DFT results

Bi8SeS5 (space group C2/m, No. 12); PET-OMAD-S (machine-learned potential) (remark: doubtful: it includes the strain energy of another functional's geometry); formation energy: -0.25 eV per atom
Y3CoAl3Sn2 (space group P-62m); r2SCAN+rVV10; formation energy: -0.68 eV per atom
CaPt2 (space group P63/mmc); SOGGA (remark: doubtful: it includes the strain energy of another functional's geometry); formation energy: -0.79 eV per atom
Pd5Au4Ag2 (space group P-1, No. 2); DFT-r2SCAN; formation energy: -0.12 eV per atom
CuAgAu2O4 (space group P21/m, No. 11); rev-vdW-DF2; formation energy: -0.22 eV per atom
WMoSeTe3 (space group Pmn21, No. 31), nanosheet, number of layers: 1; DFT (LDA) (remark: doubtful: it includes the strain energy of another functional's geometry); formation energy: -0.26 eV per atom
W4Se5Te3 (space group Cm, No. 8); r2SCAN+D3(BJ); formation energy: -0.40 eV per atom
Sn3SbBi3 (space group P-1, No. 2); DFT-PBEsol; formation energy: 0.02 eV per atom